Computed values

| Compound | Space group | Case | experiment | Method | Remark | Result |
|---|---|---|---|---|---|---|
| Sr4Pb4S4TeSe3 | R3m | - | - | LC-ωPBE | doubtful: it includes the strain energy of another functional's geometry | SrPbSSe–SrPbSTe mixing energy (R3m endmembers as reference) 9.959 meV atom⁻¹ |
| CuMnNiGeO6 | R3 | - | - | hybrid DFT (HSE06) | not the ground state | theoretical bandgap 0.0 eV |
| HfNbTi3C5 | I4mm | neutral v_Ti center (site 2 of 3), 50-atom cell, from the pure elements | - | r²SCAN+D3(BJ) | doubtful: the cell's symmetry or starting geometry may have kept it from a lower structure | formation energy E_f 9.1 eV |
| LiSrHTa2O7 | Ama2 | Ru_Ta center (6-fold site), 25% Ru | - | DFT (r2SCAN) | - | lattice parameter a 5.512 Å; unit cell dimension b 5.478 Å; unit cell dimension c 18.78 Å; doped-site bond distance d_avg, averaged over the 6 nearest neighbours 1.936 Å; relative change in volume per atom -1.647 % |
| Mg2Ge (magnesium germanide) | P-62m | (10-10)-oriented surface, 6.2 Å film | - | MS-B86bl | doubtful | density of states N(E) averaged over approximately EF ± 0.2 eV 0.585 states/eV per atom |
| Sc4Ni6Sn3Ge | Pm | - | - | DFT (r2SCAN) | - | formation energy per atom -0.6 eV per atom |
| In4BiSb3 | P-43m | - | - | hybrid DFT (HSE06) | - | theoretical bandgap 0.0 eV |
| Mg2C | Fm-3m | Y substituting for Mg, 1 in 32 | - | DFT (LDA) | doubtful: the smearing may have much effect on the result | M_tot per cell 0.001 Bohr magnetons; maximum spin magnetic moment on a single atom 0.000 Bohr magnetons |
| MnCr2WO8 | Cmmm | - | - | DFT (PBEsol) | - | density of states N(E) averaged over approximately EF ± 0.4 eV 0.443 states/eV per atom; degree of spin polarisation around EF 44.94 %; maximum spin magnetic moment on a single atom 2.975 Bohr magnetons |
| AgAl6 | R-3m | neutral Ag_Al center (site 1 of 3), 28-atom cell | - | DFT (r2SCAN) | - | density of states N(E) averaged over approximately EF ± 0.4 eV 0.330 states/eV per atom |
| Hf2VN3 (10-10) surface | P-3m1 | 5.4 Å film | - | optB88-vdW | doubtful | density of states N(E) averaged over approximately EF ± 0.2 eV 0.403 states/eV per atom |
| AgAu3Cd2O8 | P-1 | - | - | DFT (PBEsol) | - | hole effective mass (harmonic mean over directions) 2.756 m_e; Ag2CdO4–Au2CdO4 mixing energy (I41/a endmembers as reference) -3.436 meV atom⁻¹ |
| KNa2VSe4 | I-42m | - | - | DFT (r2SCAN) | - | formation energy per atom -1.1 eV per atom |
| BaO8Cl2 | Fddd | neutral v_Ba center, 44-atom cell, from the pure elements | - | r²SCAN+D3(BJ) | - | formation energy E_f 12.7 eV |
| BaAl2O4 | P6322 | - | BaAl2O4 (hexagonal, P63): formation enthalpy -2324.2 kJ/mol (298 K) | r²SCAN+rVV10 | doubtful: it includes the strain energy of another functional's geometry | formation energy per atom -3.4 eV per atom |
| In2AlP3 | Pm | Si_Al center (site 2 of 2), 1 in 4 | - | hybrid DFT (HSE06) | - | theoretical widest gap in the density of states around EF 1.282 eV; theoretical HOMO-LUMO gap 0.000 eV |